First-principles data

When TmAgPo2 (P-421m) is calculated with r²SCAN+rVV10 (remark: 4f moments left out), the net moment is 0.00 μB/atom.

We ran BEEF-vdW on TiCoGa5 (P4/mmm) and found that its net moment is 0.00 μB/atom.

When Cu2Si2S5 (C2) is calculated with r²SCAN+rVV10, the net moment is 0.00 μB/atom.

We ran r²SCAN on HfPd2Zn (I4/mmm) and found that its net moment is 0.00 μB/atom.